HSE06 on r2SCAN geometries gives an O atom (bonded to 2 In and 2 Zn at 1.98 to 2.21 Å) in a-InGaZnO (In:Ga:Zn = 1:3:2) (sample 2, generated by quenching, no defect introduced) (remark: such values missed their lab check; a learned potential made the glass) a quadrupole coupling C_Q of ¹⁷O of 2.68 MHz.
rev-vdW-DF2 gives one Ag atom filling a monovacancy 2.1 Å beneath the Ru(0001) surface (remark: this method missed its lab check on pure metals) a substitution energy (Ag taken from solid Ag, Ru returned to solid Ru) of 1.96 eV and a segregation energy (from the like site 4.2 Å deep, negative if this site is favored) of 0.28 eV.
HISS predicts that a regular O atom (as a self-trapping site) near the interface of amorphous HfO2 on amorphous SiO2 (0.3 Å into the amorphous HfO2 from interface 1, at a site bonded to 1 Hf + 1 Si, Fermi level at the VBM of amorphous HfO2) (remark: one site in one model; not checked against measurements) has a formation energy from the neutral site as built (charge 0) of 0.00 eV.
rev-vdW-DF2 gives an adatom of P on free-standing monolayer 2H-MoS2 a most stable charge with Fermi level in mid gap of 0.00 e.
DFT (PBEsol) gives the band of the Hf-F stretch of F bonded to three Hf (mixed with the skeletal bend at Hf bonded to five F and four O; skeletal bend at Hf bonded to four F and three O; 5 modes per cell) on fluorinated monoclinic HfO2(-111), with 18.3 F per nm² (cell area 1.3 nm²) (remark: such values missed their lab check in r2SCAN+rVV10; less sure, as it couples to atoms that were held) a harmonic wavenumber (intensity-weighted mean) of 366 cm-1.
B3LYP-D4/C-PCM predicts that the aqueous-phase hydrolysis of the Si-O linkage by H₃O⁺ in the Si(CH₃)₂(OH)-OSi(OH)₃ cluster representing a low-κ organosilicate dielectric (3 added explicit waters, c(etchant) = 1 mol/L, along the associative path) (remark: this method missed its lab check; probably too high, as the hydronium must stay beside the bond) has a Gibbs energy rise at 25 °C (between the two points that set ωB97M-V's barrier) of 104.1 kJ/mol.
LAK predicts that Mg₂Cu [Fddd, no. 70] (structure optimized with r2SCAN, axes chosen so that c > b > a) has a mean Fermi velocity of 9.32 ×10⁵ m/s.
hybrid DFT (HSE06) predicts that As incorporated on the Zr sublattice in monoclinic zirconia [P2₁/c, no. 14] (charge 0, spin 1/2, about C1 symmetry, nucleus: O with 1 As at 1.81 Å and 2 Zr at 2.16 to 2.21 Å, 1.81 Å from the atom with the most spin) (remark: this charge is never the stable one) has a principal ¹⁷O hyperfine value (smallest in size) of -22.5 MHz, a principal ¹⁷O hyperfine value (middle in size) of -22.7 MHz, a principal ¹⁷O hyperfine value (largest in size) of -89.5 MHz and a core-polarization part of the isotropic ¹⁷O hyperfine coupling of 18.1 MHz.
r2SCAN with semicore states gives an O atom (bonded to 1 In, 2 Ga and 1 Zn at 1.97 to 2.07 Å) in a-InGaZnO (In:Ga:Zn = 1:4:1) (sample 1, generated by quenching, no defect introduced) (remark: such values missed their lab check; a learned potential made the glass) a quadrupole coupling C_Q of ¹⁷O of 2.79 MHz.
rev-vdW-DF2 predicts that (101̄1)-oriented, silicon-terminated hexagonal MoSi₂ with an atomic nitrogen overlayer (surface cell area 1.07 nm²) (remark: the surface itself rearranges) has a work function (14.1 per nm²) of 5.29 eV and a mean Bader charge per adsorbate (14.1 per nm²) of -2.11 e.
rev-vdW-DF2//r2SCAN+rVV10 predicts that the reaction O-H* + MoCl5 → O-MoCl4* + HCl on β-Si₃N₄(0001) with 6.0 OH/nm² and 6.0 NH/nm² (1.50 nm² supercell) (remark: not checked against measurements; the slab has a lower form) has a reaction energy (from the separated reactants to the separated products) of -0.28 eV.
PBEsol ΔSCF on r2SCAN+rVV10 geometries gives a Cl atom (in Cl3MoO; bonded to Mo, and to 3 W of the surface) of the adsorbed product of the step MoOCl4 → MoOCl3* + Cl* on bare (110)-oriented tungsten surface (surface coverage 0.88 nm⁻²) (remark: not checked against measurements; not fully relaxed in its magnetic state; the product may have lower forms) a core-level Cl 2p3/2 binding-energy shift (relative to Cl bonded to Mo in gaseous MoOCl4, after adding the adsorbate-free surface's work function) of -1.20 eV.
r2SCAN ΔSCF on r2SCAN+rVV10 geometries predicts that a surface Si atom (bonded to 3 O, and to F of the adsorbate; 1.2 Å below the adsorbate-free surface's top heavy atom) beside reacted F2 (split into 2 × F (on Si)) on amorphous SiO₂ after drying, with 1.4 free OH/nm² and exposed, strained Si centers (surface coverage 0.69 nm⁻²) (remark: its lab check passed, but had no case like this; one small patch, and a learned potential made the glass; the surface is metastable, as it has a lower form; other products may be lower) has a core-level Si 2p3/2 binding energy (from the vacuum level of the adsorbate-free surface, calibrated to one measured line) of 109.22 eV, a core-level Si 2p3/2 binding-energy shift (relative to the substrate's own line) of 0.41 eV, an initial-state part of the Si 2p3/2 shift (relative to the substrate's own line) of 0.09 eV and a final-state (screening) part of the Si 2p3/2 shift (relative to the substrate's own line) of 0.32 eV.
DFT (r2SCAN) gives a Zn atom (bonded to 4 O; 2.64 Å from the defect) at interstitial H (charge +1; as a hydroxyl; nearest metals Zn at 2.4 Å, In at 2.5 Å, Zn at 2.6 Å, In at 2.7 Å and Zn at 2.7 Å) in amorphous In-Zn-O with In:Zn = 1:1 (remark: not checked against measurements; a learned potential made the glass; includes a lasting rearrangement of the glass; without the cell's charged background, about 0.2 eV higher per unit of positive charge; with the core hole its sign may differ) an initial-state Zn 1s binding-energy shift (relative to its element's mean in the defect-free film) of -0.20 eV and an initial-state Zn 1s binding-energy shift (relative to the same atom without the defect) of -0.14 eV.
r2SCAN ΔSCF predicts that an O atom (neighbours Ga at 1.86 Å (which has 4 O), Zn at 2.02 Å (4 O), Zn at 2.04 Å (4 O), In at 2.20 Å (5 O)) in a-InGaZnO (In:Ga:Zn = 2:1:3) (sample 2, generated by quenching, no defect introduced) (remark: not checked against measurements; a learned potential made the glass) has a core-level O 1s binding-energy shift (relative to its element's mean in the defect-free film) of 0.74 eV.
ωB97X-D3(BJ) predicts that the SiH₂I₂ + HCOOH → SiHI₂OCHO + H₂ protolysis transition state in the gas phase (S = 0 pathway) has a H-H distance (forming bond) of 1.01 Å and a H-H Mayer bond order (forming bond) of 0.41.
rev-vdW-DF2 predicts that acac adsorbed on Ni/Si-terminated NiSi(010) (axes b < a < c) (acac: acetylacetonate) (remark: this method missed its lab check) has a formation energy (against CH4(g), H2O(g) and H2(g)) of 2.53 eV.
RPBE//rev-vdW-DF2 predicts that the elementary step *CoCl₂ + *BH₂ → *CoCl + *BH₂Cl on the Co(0001) surface (remark: this method puts whole depositions too far uphill) has a reaction energy (each species adsorbed separately) of 0.03 eV.
r2SCAN-D4//ωB97X-D3(BJ) gives dissociative electron ionisation of isolated ZnCl(NSi₂H₆) (products: ZnCl, rearranged NSi₂H₆⁺, 2 e⁻) (remark: not checked against measurements) a thermochemical threshold energy at 0 K of 9.66 eV.
B3LYP-D4/C-PCM predicts that the first transition state in the aqueous cleavage of the Ti-O bond of Ti(OH)3-OSi(OH)3 (a cluster model of a silicate of Ti) by HF (3 further explicit waters, etchant at 1 mol/L, a path on which the metal first binds the new group; at this point: Ti-F forms and H transfer) has a Ti-O distance (bond to the leaving group) of 1.835 Å, a magnitude of the imaginary frequency of 62 cm-1, a Ti-F distance (forming bond) of 3.078 Å and an angle between the forming bond and the bond to the leaving group of 80 degrees.
DD-r2SCAN predicts that a substitutional Cd dopant in diamond cubic silicon (most favourable atomic arrangement for each defect charge) (remark: the spin is unsure) has a relaxation volume (charge 0) of 10.2 Å³, a slope of the formation energy with tensile biaxial strain in the (001) plane (charge 0) of -80 meV/%, a slope of the formation energy with tensile strain under uniaxial stress along [110] (charge 0, minimum over orientations) of -66 meV/% and a slope of the formation energy with tensile strain under uniaxial stress along [110] (charge 0, maximum over orientations) of -9 meV/%.
LAK on r2SCAN geometries predicts that a Ga atom (bonded to 5 O; 3.83 Å from the defect) at an O vacancy (charge +2; the missing O was bonded to 1 In, 1 Ga and 1 Zn; nearest metals In at 2.1 Å, Ga at 2.3 Å, Zn at 2.4 Å, In at 3.0 Å and In at 3.4 Å) in amorphous form of InGaZnO₄ (remark: such values missed their lab check; a learned potential made the glass; the sign means little, as η is near 1) has a quadrupole coupling C_Q of ⁷¹Ga of -24.4 MHz.
r2SCAN+rVV10//rev-vdW-DF2 predicts that an adlayer of NH on Si-terminated C49-TiSi2(021) (axes a < c < b) (1.36 nm² cell) (remark: not checked against measurements; the surface itself rearranges; a forced packing, past saturation) has a mean formation energy per adsorbate (16.2 per nm², against NH3(g) and H2(g)) of -0.29 eV.
a collision-limit estimate on ωB97M-V//PBE0-D3(BJ) predicts that the gas-phase reaction Si(NMe2)3(iPr-amd) → Si(NMe2)3 + iPr-amd (iPr-amd: N,N'-diisopropylacetamidinato) (remark: not checked against measurements) has a log10 of an upper bound on the high-pressure rate constant in s⁻¹ (200 °C) of -23.3, a log10 of an upper bound on the high-pressure rate constant in s⁻¹ (300 °C) of -15.3 and a log10 of an upper bound on the high-pressure rate constant in s⁻¹ (400 °C) of -9.7.